Calculated properties

Crystal & Case & Theory & Remark & Result \\
\hline
α-cristobalite SiO2(101) with 4.9 F per nm² & etch step (*O)2SiF2 + HF(g) + HF(g) → (*O)SiF3 + *OH + HF(g) (HF breaking the Si-O back bond, with a second HF as the proton's relay; once the site has reacted with 1 HF), 1.63 nm² cell & HSE06-D3(BJ)//r²SCAN+rVV10 with a ωB97M-V cluster correction & not checked against measurements & co-adsorption energy of both molecules before reaction (negative if bound) -0.55 eV; reaction energy (from the separated reactants to the separated products) -0.16 eV; reaction energy (from the separated reactants to the adsorbed products, before desorption) -0.40 eV \\
(111)-oriented silicon in which every top surface atom carries one H atom & etch step (*Si)3Si(OH) + H2O(g) + H2O(g) → (*Si)2Si(OH)2 + *SiH + H2O(g) (H2O breaking the Si-Si back bond, with a second H2O as the proton's relay), 1.15 nm² cell & HSE06-D3(BJ)//r²SCAN+rVV10 with a CCSD(T) cluster correction & not checked against measurements & co-adsorption energy of both molecules before reaction (negative if bound) -0.77 eV; reaction energy (from the separated reactants to the separated products) 0.00 eV; reaction energy (from the separated reactants to the adsorbed products, before desorption) -0.24 eV; desorption energy of the gaseous product 0.25 eV \\
β-Si3N4(0001) with 6.0 NH2 and 6.0 NH per nm² & etch step (*N)2(*NH)GeF + HF(g) + H2O(g) → (*N)2GeF2···*NH2 + H2O(g) (HF adding across the Ge-N back bond (to *NH), with H2O as the proton's relay; Ge in place of the reacting Si atom), 1.50 nm² cell & rev-vdW-DF2//r²SCAN+rVV10 & not checked against measurements & co-adsorption energy of both molecules before reaction (negative if bound) -1.15 eV; reaction energy (from the separated reactants to the separated products) -0.06 eV; reaction energy (from the separated reactants to the adsorbed products, before desorption) -0.67 eV; desorption energy of the gaseous product 0.61 eV \\